With r2SCAN meta-GGA, we obtain for an O atom (bonded to 1 In, 1 Ga and 1 Zn; to 2 In, 1 Ga and 1 Zn without the defect; 2.51 Å from the defect) at an O vacancy holding one H (charge -1; as H on metal; the missing O was bonded to 2 In and 2 Ga; nearest metals Ga at 1.8 Å, Ga at 2.3 Å, In at 2.5 Å, Zn at 3.4 Å and In at 3.5 Å) in melt-quenched amorphous InGaZnO₄ (quench rate 270 K/ps) (remark: not checked against measurements; a learned potential made the glass; the structure isn't a minimum in HSE06; it may ionize in a larger cell; metals trap two of the electrons, and in HSE06 such forms are almost never as stable as charge +1; includes a lasting rearrangement of the glass; without the cell's charged background, about 0.2 eV higher per unit of positive charge; with the core hole its sign may differ) an O 1s binding energy shift in the initial-state approximation, relative to the O mean in the pristine film of -0.51 eV and an O 1s binding energy shift in the initial-state approximation, relative to the same atom without the defect of -0.58 eV.